Compound & Space group & Method & Calculated bandgap [eV] \\
\hline
Ba$_{2}$OS & R-3m, #166 & HSE06 & 3.04 \\
PbRb$_{2}$Sb$_{2}$Sr & Ibam, #72 & r2SCAN+rVV10 & 0.54 \\